Calculated properties

According to r2SCAN+U, SrMn(SeO3)2 [P21/c] has a bulk modulus of 35 GPa.
According to r²SCAN, Au2Ga2Sb [P63/mmc] has a bulk modulus of 88 GPa.
At the r²SCAN level, monoclinic Cd<sub>2</sub>Zn<sub>2</sub>TeSe<sub>3</sub> [C2] shows a bulk modulus of 54 GPa.
At the r2SCAN+U level, triclinic Sr<sub>16</sub>V<sub>7</sub>WO<sub>32</sub> [P-1] shows a bulk modulus of 138 GPa.
At the r2SCAN+rVV10 level, hexagonal gallium phosphide shows a bulk modulus of 90 GPa. Experimentally, GaP (cubic, F-43m) has a bulk modulus of 89 GPa.
According to r2SCAN+rVV10, orthorhombic barium indate has a bulk modulus of 107 GPa.
At the r²SCAN level, tetragonal La<sub>2</sub>Ni<sub>4</sub>Ge<sub>3</sub>As [P4mm] shows a bulk modulus of 113 GPa.
At the r2SCAN+rVV10 level, tetragonal LiUF<sub>5</sub> [I4<sub>1</sub>/a] shows a bulk modulus of 87 GPa.
At the r2SCAN+rVV10 level, hexagonal zinc indium sulfide [P6<sub>3</sub>mc] shows a bulk modulus of 52 GPa.
According to r²SCAN, cubic Gd<sub>3</sub>Ni<sub>6</sub>Sn<sub>2</sub> [Im-3m] has a bulk modulus of 101 GPa.
At the r²SCAN level, monoclinic Ni<sub>4</sub>Pb<sub>3</sub>Si [P2<sub>1</sub>/m] shows a bulk modulus of 59 GPa.
At the r²SCAN level, hexagonal La<sub>3</sub>HfBi<sub>5</sub> [P6<sub>3</sub>/mcm] shows a bulk modulus of 57 GPa.
According to r²SCAN, Pd3AgBe2 [P4/mmm] has a bulk modulus of 163 GPa.
According to r²SCAN, cubic PrCr<sub>2</sub>Al<sub>20</sub> [Fd-3m] has a bulk modulus of 91 GPa.
At the r²SCAN level, Co16Ru47Zn [Cm] shows a bulk modulus of 284 GPa.
According to r²SCAN, orthorhombic Mn<sub>6</sub>Co<sub>5</sub>In [Cmmm] has a bulk modulus of 150 GPa.